First-principles data

crystal, symmetry, case, functional, remark, result
OH-terminated α-cristobalite SiO2(101) bearing 4.9 single Si–OH groups per square nanometer, -, "Y atom (bonded to 15 C, and to O of the surface) of intact adsorbed YCp3, adsorbate coverage of 0.61 per nm²", r²SCAN+rVV10, -, smallest bond length d(Y–C) 2.67 Å; largest bonded Y–C distance 2.78 Å; r(Y_ads–O_surf) 2.48 Å; height above the topmost non-hydrogen atom of the adsorbate-free surface 2.4 Å
the aqueous cleavage of the Ge-Ge bond of Ge(SiH3)2(OH)-GeH3 (a cluster model of SiGe) by HF, -, "3 further explicit waters, etchant at 1 mol/L, direct path with no adduct", ωB97M-V/SMD//B3LYP-D4, this method missed its lab check, "reactant complex (RC) electronic energy relative to infinitely separated reactants -37.0 kJ/mol; electronic energy of the transition state relative to the separated reactants (Ge-F forms, Ge-Ge breaks and 4 H transfers) 88.8 kJ/mol; electronic energy ΔE of the product complex referenced to the free reactants -41.2 kJ/mol"
C54 TiSi2(001) / 4 atomic planes of bcc Mo(110) / C54 TiSi2(001) junction, -, "bottom to top, 4:11:4 surface-cell matching, strain up to 2.6%, close-packed rows rotated by 13° then 13° from one crystal to the next, a < b < c", DFT (PBEsol), the same calculation in r2SCAN missed its lab check; an idealized interface, Dupré work of adhesion WA between Mo and the TiSi2 on top of it 4.33 J m⁻²
clean Ru(0001), -, "reaction Ru(EtCp)2 → C14H17Ru* + H* (by C-H scission; Ru(EtCp)2 = bis(ethylcyclopentadienyl)ruthenium) at a full inhibitor layer of CF3COOH (bound by CF3COOH → C2O2F3* + ½ H2; 6.3 per nm²), less one molecule per cell,, surface cell area 1.57 nm², p = 10 Pa", transition-state theory on rev-vdW-DF2//r²SCAN+rVV10, "not checked against measurements; assumes that the H is carried off; the inhibitors move aside, over an unknown barrier; with estimated vibrations", "lg(r_net / s⁻¹) per site, competing pathways excluded, T = 150 °C -15.6; lg(r_net / s⁻¹) per site, competing pathways excluded, T = 250 °C -12.9; lg(r_net / s⁻¹) per site, competing pathways excluded, T = 350 °C -11.1"
non-crystalline Hf2Si2O5N2, -, "reaction Hf-N + H2O → Hf-OH + H-N of one molecule with one Hf-N bond, for the bond with the lowest-energy transition state found", rev-vdW-DF2 on r²SCAN+rVV10 geometries, "barely checked against measurements; a learned potential made the glass; probably about 0.2 eV too low, to judge by coupled cluster on molecules; the search is unsure in glasses with a metal; the attacked bond doesn't fully break; includes the molecule's move from another atom, where it may react more easily", ΔE‡ relative to the molecule's lowest minimum beside the bond 0.12 eV
H-covered Ge(001)-2×1, -, "reaction PH3(g) + H* → PH2* + H2(g) (exchange with a surface group; the two bonds swap partners) at a surface Ge atom, in-plane supercell area 2.56 nm²", r²SCAN+rVV10, not checked against measurements, "Ea (relative to the adsorbed state) 2.10 eV; ΔE‡ measured from the infinitely separated reactants 1.88 eV; Eb,rev referenced to the adsorbed products 2.22 eV; overall activation energy, largest rise from any state to a later one, with desorption included 2.10 eV"
Nb2Se3, "P2_1/m, monoclinic", "r²SCAN geometry, b < a < c setting", HSE06 hybrid DFT, -, "ρλ (constant λ, from direction-averaged σ) 53.2 ×10⁻¹⁶ Ω m²"
amorphous InGaZnO_x (In/Ga/Zn molar ratio 10/1/1), -, "In atom (neighbours O at 2.17, 2.18, 2.18, 2.23, 2.25 and 2.27 Å; nearest metal In at 3.08 Å; 4.69 Å from the defect) at an O vacancy (charge +1; the missing O was bonded to 3 In; nearest metals In at 2.0 Å, In at 2.2 Å, In at 2.3 Å, In at 3.1 Å and In at 3.6 Å)", LAK on r²SCAN geometries, not checked against measurements; a learned potential made the glass; it may ionize in a larger cell; the isotropic part lacks core polarization; this form is never the stable one in HSE06, A_iso(¹¹⁵In) 117 MHz; ¹¹⁵In A-tensor principal value (smallest by absolute value) 115 MHz; ¹¹⁵In hyperfine coupling tensor principal component (intermediate in magnitude) 116 MHz; principal hyperfine parameter Aii of ¹¹⁵In (largest in magnitude) 118 MHz